Computed values

Task: estimate the PBE result for C$_{2}$N$_{3}$Zr$_{5}$ (space group R$\bar{3}$m) (-0.75% (0001) biaxial strain).
Answer: DOS within ~0.2 eV of E$_{F}$ 0.256 states/eV per atom, strain energy E$_{s}$ 2.325 meV atom⁻¹ and mean in-plane stress σ$_{∥}$ (positive = tensile) -3.814 GPa

Q: What does PBEsol give for nickel monoboride (space group P6$_{3}$/mmc) (+3% (0001) biaxial strain)?
A: The DOS within ~0.2 eV of E$_{F}$ is 0.558 states/eV per atom, the average electron speed at the Fermi level is 3.680 10⁵ m/s, the strain energy E$_{s}$ is 13.01 meV atom⁻¹ and the mean in-plane stress σ$_{∥}$ (positive = tensile) is 8.535 GPa.

Q: What does PBEsol give for Ni2InSb (space group Fm-3m) (at 4 GPa)?
A: The DOS within ~0.2 eV of E$_{F}$ is 0.497 states/eV per atom and the average electron speed at the Fermi level is 4.728 10⁵ m/s.

Q: What does r2SCAN give for NbS$_{4}$Sn (space group P$\bar{6}$m2)?
A: The DOS within ~0.2 eV of E$_{F}$ is 0.552 states/eV per atom.